DFT results

| formula | symmetry | case | functional | remark | result |
|---|---|---|---|---|---|
| monoclinic HfS$_8$Sn$_2$Ta | C2/m | - | HSE03 | - | density of states within about 0.4 eV of the Fermi energy 0.186 states/eV per atom |
| Ge2Si | P2/m | (100) surface, 10.3 Å film, hydrogen-capped | r²SCAN | - | CBM depth below vacuum 3.3 eV |
| tetragonal GeTe$_4$Y$_5$ | I4/m | - | HSE06 | doubtful: it includes the strain energy of another functional's geometry | ΔH$_f$ -1.5 eV atom⁻¹ |
| MgPbSn4Se6 | P2/m | neutral Se vacancy (site 3 of 4), 24-atom cell | HSE06 | - | theoretical highest occupied to lowest unoccupied eigenvalue gap 0.193 eV |
| Ta4InC2As | P-6m2 | - | HSE06 | - | density of states within about 0.4 eV of the Fermi energy 0.315 states/eV per atom |
| In4GaP4As | I-4m2 | neutral In vacancy (next to 4 P), 30-atom cell, from the pure elements | BEEF-vdW | doubtful: it includes the strain energy of another functional's geometry | formation energy E$_f$ 3.9 eV |
| Hf4CN3 | P4/mmm | (110) surface, 6.8 Å film | HSE12s | doubtful | density of states within about 0.2 eV of the Fermi energy 0.162 states/eV per atom |
| monoclinic CuLa$_3$Pt | C2/m | (010) surface, 8.1 Å film | GGA-PBEsol | - | E$_{vac}$ − E$_F$ 3.0 eV |